Simulation summary

formula & space group & theory & result \\
\hline
Pt$_2$NbAl & #194 & GGA-PBEsol & logarithmically averaged phonon energy ħω_log 14.7 meV; intrinsic London penetration depth 118 nm; ξ$_{clean}$ 126 nm; superconducting gap variation over the Fermi surface 56 %; electron–phonon coupling constant times mean square phonon energy 161 meV² \\
BaRh$_2$C & #123 & GGA-PBEsol & logarithmically averaged phonon energy ħω_log 16.1 meV; intrinsic London penetration depth 68 nm; ξ$_{clean}$ 936 nm; electron–phonon coupling constant times mean square phonon energy 435 meV² \\
CaAg$_2$Tl & #51 & GGA-PBEsol & logarithmically averaged phonon energy ħω_log 6.3 meV; intrinsic London penetration depth 45 nm; ξ$_{clean}$ 6729 nm; electron–phonon coupling constant times mean square phonon energy 34 meV² \\
L12 hafnium trialuminide & - & GGA-PBEsol & logarithmically averaged phonon energy ħω_log 20.6 meV; intrinsic London penetration depth 32 nm; ξ$_{clean}$ 6581 nm; electron–phonon coupling constant times mean square phonon energy 239 meV² \\
MgHfBi & #129 & GGA-PBEsol & logarithmically averaged phonon energy ħω_log 11.1 meV; electron–phonon coupling constant times mean square phonon energy 23 meV² \\
ZrTcSi & #189 & GGA-PBEsol & logarithmically averaged phonon energy ħω_log 25.0 meV; electron–phonon coupling constant times mean square phonon energy 161 meV² \\
BaPdSb2 & Cmcm & GGA-PBEsol & logarithmically averaged phonon energy ħω_log 8.9 meV; electron–phonon coupling constant times mean square phonon energy 42 meV² \\
LiTiNb$_2$In$_2$ & #99 & GGA-PBEsol & logarithmically averaged phonon energy ħω_log 14.2 meV; intrinsic London penetration depth 61 nm; ξ$_{clean}$ 124 nm; superconducting gap variation over the Fermi surface 63 %; electron–phonon coupling constant times mean square phonon energy 212 meV²; thermodynamic critical magnetic field at 0 K 33 mT \\
Sc$_2$MgTl & #225 & GGA-PBEsol & logarithmically averaged phonon energy ħω_log 11.6 meV; electron–phonon coupling constant times mean square phonon energy 66 meV² \\
ThGeH & #63 & GGA-PBEsol & logarithmically averaged phonon energy ħω_log 18.0 meV; intrinsic London penetration depth 47 nm; ξ$_{clean}$ 355 nm; superconducting gap variation over the Fermi surface 43 %; electron–phonon coupling constant times mean square phonon energy 925 meV² \\
Pd$_2$AgH$_2$ & #164 & GGA-PBEsol & logarithmically averaged phonon energy ħω_log 14.7 meV; intrinsic London penetration depth 37 nm; ξ$_{clean}$ 2452 nm; electron–phonon coupling constant times mean square phonon energy 1317 meV² \\
Li5Pd4 & P-3m1 & GGA-PBEsol & logarithmically averaged phonon energy ħω_log 14.1 meV; electron–phonon coupling constant times mean square phonon energy 122 meV² \\